Formula, Space group, Case, Method, Remark, Result
cubic SnAgLi2, "F-43m, no. 216", -, DFT-PBEsol, not checked against measurements, squared free-carrier (Drude) plasma energy 43.5 eV²
ScRh3, Pm-3m, -, RPBE, not checked against measurements, squared free-carrier (Drude) plasma energy 31.4 eV²
CrB-type TaB, -, -, RPBE, not checked against measurements, "squared Drude plasma frequency (ħω_p)² along a 18.3 eV²; bb component of the squared intraband plasma frequency, (ħω_p,bb)² 27.5 eV²; ħ²ω_p² (Drude, E ∥ c) 27.9 eV²"
epsilon-InNi, -, -, DFT (r2SCAN), not checked against measurements, "squared Drude plasma frequency (ħω_p)² along a 8.86 eV²; ħ²ω_p² (Drude, E ∥ c) 62.4 eV²"
L10 PdZn, P4/mmm, -, RPBE, not checked against measurements, "squared Drude plasma frequency (ħω_p)² along a 36.0 eV²; ħ²ω_p² (Drude, E ∥ c) 74.6 eV²"
C54 TiSi2, -, axes labelled so that c > b > a, DFT (r2SCAN), not checked against measurements, "squared Drude plasma frequency (ħω_p)² along a 29.8 eV²; bb component of the squared intraband plasma frequency, (ħω_p,bb)² 29.5 eV²; ħ²ω_p² (Drude, E ∥ c) 25.8 eV²"
D019 SnNi3, -, -, DFT-PBEsol, not checked against measurements, "squared Drude plasma frequency (ħω_p)² along a 10.9 eV²; ħ²ω_p² (Drude, E ∥ c) 26.9 eV²"
cubic Laves phase LuAl2, "Fd-3m, no. 227", -, RPBE, not checked against measurements, squared free-carrier (Drude) plasma energy 18.0 eV²